According to LDA (VWN), a sheet of MoSTe (uniaxial strain of +2% parallel to the shortest primitive vector, no Poisson relaxation) has a reciprocal of the direction-averaged inverse hole effective mass of 3.335 m0.

According to PBE+U, CaCo2B2O7 in R3c has a largest local spin magnetic moment μ_spin of 3.040 μ_B.

At the r2SCAN level, Ta2Nb2WC5 in R-3m (remark: doubtful: the k-mesh, or the interpolation on it, may be too coarse) shows a density of electronic states g(E) within roughly 0.2 eV on either side of the Fermi level of 0.365 states/eV per atom.

At the PBEsol level, TlPbBr3 in Pm-3m (remark: doubtful) shows an electron band mass of 0.18 m0.

According to optB88-vdW, rhombohedral ordered In0.5Ga0.5Se in R3m, #160 has a lowest Γ-point phonon frequency excluding acoustic modes (imaginary reported as negative) of 43.58 cm⁻¹.

At the PBE level, rhombohedral ordered Hf0.75Ti0.25N in R-3m, #166 (under biaxial strain of +1.6% in the (10-10) plane) shows a density of electronic states g(E) within roughly 0.2 eV on either side of the Fermi level of 0.338 states/eV per atom, an E_strained − E_unstrained of 8.740 meV atom⁻¹ and an average in-plane stress (σxx + σyy)/2 (tensile > 0) of 7.863 GPa.

According to PBE+U, trigonal Ni4Ta2O9 in P-3c1, #165 has an average volume per atom of 10.9 Å³/atom.

At the PET-OMat-S+D3(BJ) (machine-learned potential) level, SnPtS4 in P2/m (at 2 GPa) shows a lowest Γ-point phonon frequency excluding acoustic modes (imaginary reported as negative) of 102.6 cm⁻¹.